W2Nb2Ti3N7 (P3m1), Ta_{Nb} center (site 1 of 2), 25% Ta | r²SCAN | lattice parameter along the a axis 2.889 angstrom | unit-cell edge length c 19.66 angstrom | mean dopant–neighbour distance over the 6 closest atoms 2.210 angstrom | ΔV_atom/V_atom -0.037 %